Cr4MnFeB4 (P4/m), +1.5% uniaxial strain along [001] by DFT (LDA) → density of states within about 0.2 eV of the Fermi level 0.873 states/eV per atom, spin polarisation near the Fermi level -2.59 %, largest spin moment on one atom 1.401 μB